{"compound": "gaseous CH2I2", "system": "name: diiodomethane", "method": "G0W0@ωB97X-D3(BJ)//ωB97X-D3(BJ)", "remark": "not checked against measurements", "electron binding energy of occupied level 9, numbered downward from the highest with degenerate levels taken together [eV]": 21.6, "electron binding energy of occupied level 10, numbered downward from the highest with degenerate levels taken together [eV]": 24.5}